DFT results

crystal	case	theory	remark	result
adsorbate-free Ge-terminated Si(001) surface with 2×1 periodicity	reaction As2(g) → As2* (adsorption of a growth species), 2.36 nm² cell	HSE06-D3(BJ)//r2SCAN+rVV10	not checked against measurements	adsorption energy (negative if bound) -3.15 eV
AlMe2Cl adsorbed on aminated monoclinic HfO2(001), with 3.8 bridging NH2 and 3.8 bridging OH per nm²	coverage 0.95 per nm², intact	rev-vdW-DF2//r2SCAN+rVV10	not checked against measurements; the surface is metastable, as it has a lower form	adsorption energy (against half a free [AlMe2Cl]2 molecule) -1.11 eV
atomic S on the Ni/Si-terminated NiSi(111) surface	axes b < a < c, 1.3 S atoms/nm², most stable site	BEEF-vdW on rescaled rev-vdW-DF2 geometries	the same calculation in rev-vdW-DF2 missed its lab check on pure metals	adsorption energy (S taken from gaseous H2S minus H2, negative if exothermic) -1.23 eV
BH3 adsorbed on bare Rh(111)	coverage 1.01 per nm², intact	r2SCAN+rVV10	this method missed its lab check	adsorption energy (against half a free B2H6 molecule) -1.90 eV
AlMe3 adsorbed on a free monolayer of MoS2, with one top S in 16 missing	coverage 0.72 per nm², intact	HSE06-D3//r2SCAN+rVV10	not checked against measurements	adsorption energy (against half a free Al2Me6 molecule) -0.37 eV
AlCl3 adsorbed on fluorinated hexagonal La2O3(0001), with 15.0 F per nm²	coverage 0.83 per nm², intact	r2SCAN+rVV10	not checked against measurements; one of several forms of this termination; the surface is metastable, as it has a lower form; a bond of the surface opens	adsorption energy (against half a free Al2Cl6 molecule) -1.87 eV
HF/graphene (one molecule, free-standing sheet, one C6 ring missing, 6 rim C replaced by N)	-	r2SCAN+rVV10	r2SCAN+rVV10 missed its lab check on the few such cases measured	adsorption energy (in its physisorption well, negative if bound) -0.560 eV; barrier to pass through the sheet from its physisorption well 0.38 eV
AlMe2Cl adsorbed on GaN(0001), with three Cl for every four top Ga atoms	coverage 0.95 per nm², intact	r2SCAN+rVV10	not checked against measurements; the slab has an unscreened polarization field; at best metastable, as a reacted form is lower in r2SCAN+rVV10; a bond of the surface opens	adsorption energy (against half a free [AlMe2Cl]2 molecule) 0.00 eV